Simulation summary

Within HSE06 hybrid DFT, AgGaSi$_{3}$H$_{2}$Br$_{2}$Cl (space group P$\bar{1}$) is found to have a calculated band gap of 2.82 eV. Within r2SCAN+rVV10, Nb3Ge5As (space group C2) is found to have a calculated band gap of 0.00 eV. Within HSE06 hybrid DFT, CdSiN$_{2}$ (space group Pna2$_{1}$) is found to have a calculated band gap of 2.85 eV. Within r2SCAN meta-GGA, RbNa$_{2}$VO$_{4}$ (space group I$\bar{4}$2m) is found to have a calculated band gap of 4.25 eV. BaLa$_{2}$ZnTeSe$_{4}$ (space group I4/mcm) was studied in HSE06 hybrid DFT, where its calculated band gap equals 1.24 eV. Within r2SCAN meta-GGA, Zn5OF4 (space group I41/amd) is found to have a calculated band gap of 1.05 eV. Within HSE06 hybrid DFT, lithium sulfate (space group Fd$\bar{3}$m) is found to have a calculated band gap of 7.62 eV. NaBe2AlO4 (space group R-3m) was studied in DD-RSH-CAM, where its calculated band gap equals 9.70 eV.